Q: What does DSH+SOC give for LuBiO₄ [I4₁/a]?
A: The calculated direct band gap is 3.406 eV.

Task: estimate the optB86b-vdW result for V₇Ru [I4/mmm].
Answer: DOS within ~0.2 eV of E_F 1.114 states/eV per atom

Q: What does v2-sregTM give for TiMnCo4Pb2 [P4/nmm]?
A: The net spin moment is 0.88 Bohr magnetons per atom.

Q: What does PET-OMat-S (machine-learned potential) give for SmAgO3 [Pm-3m]?
A: The volume is 13.3 Å³/atom.

Task: estimate the RS-DDH result for 4H-GeC [P63mc] (-4.5% uniaxial strain along [0001]).
Answer: calculated direct band gap 3.484 eV

Task: estimate the HSE12s result for ε-Fe2N-type W₂C (-0.8% [0001] uniaxial strain).
Answer: DOS within ~0.2 eV of E_F 0.467 states/eV per atom

Q: What does hybrid DFT (HSE06) give for Mg₄La₂AuAg [Amm2] (+3.6% isotropic strain within the (010) plane)?
A: The DOS within ~0.4 eV of E_F is 0.555 states/eV per atom.

Task: estimate the DFT (LDA) result for Co₅Ir [P4/mmm].
Answer: net spin moment 1.28 Bohr magnetons per atom

Task: estimate the DFT (r2SCAN) result for 2H-YCuO2 [P63/mmc] (-1.2% biaxial strain in the (10-10) plane).
Answer: CBM effective mass 0.75 m_0

Task: estimate the LAK result for Ni₃N₂ [R3̄c].
Answer: DOS within ~0.2 eV of E_F 0.983 states/eV per atom

Q: What does HISS give for Hf₆MoCu [Pmmm]?
A: The calculated energy band gap is 0.00 eV.

Task: estimate the DFT (r2SCAN) result for Co2CuPtRu2Si6 [Pm].
Answer: volume 13.9 Å³/atom

Q: What does DFT-PBEsol give for ordered AgSnSi₀.₅Ge₀.₅Se₄ [C2] (-3% equibiaxial strain in (010), other strain components zero)?
A: The DOS within ~0.4 eV of E_F is 0.358 states/eV per atom, the strain energy E_s is 7.536 meV per atom and the average in-plane stress (σ_xx + σ_yy)/2 (tensile > 0) is -1.547 GPa.

Task: estimate the GFN1-xTB (tight binding) result for TaAg8 [I4/mmm].
Answer: volume 18.1 Å³/atom

Task: estimate the DFT (LDA) result for TiMo3Se2Te6 [P3m1].
Answer: DOS within ~0.4 eV of E_F 0.281 states/eV per atom

Task: estimate the rev-vdW-DF2 result for Ga₃SbSe₂Te₄ [Pm].
Answer: volume 28.2 Å³/atom